DFT results

formula  system  theory  remark  isotropic 14N hyperfine splitting constant of the atom bearing the most spin density, in the +3 charge state [MHz]
nitrogen substituting for oxygen near the interface of amorphous HfO2 on amorphous InGaZn4O7  0.7 Å into the amorphous HfO2 from interface 2, at a site bonded to 3 Hf  DFT-HSE06  one site in one model; its depth differs with its charge; this method missed its lab check  16.1